Compound  Symmetry  Theory  Average volume per atom [Å^3/atom]
SrCu2GeSe2S2  P3121  r²SCAN  22.4
Nb4Re  I4/m  r²SCAN  17.2